Simulation summary

| Compound | Case | Functional | Remark | E_slab+ads − E_slab − E_ads,free [eV] |
|---|---|---|---|---|
| NbCl5 adsorbed on bare monoclinic ZrO2(-111) | coverage 0.75 per nm², intact | r2SCAN+rVV10 | not checked against measurements | -3.36 |